Simulation summary

* ordered In<sub>0.5</sub>Ga<sub>0.5</sub>Sb in Cm: optB86b-vdW (remark: doubtful: it includes the strain energy of another functional's geometry) E<sub>f</sub> 0.0 eV/atom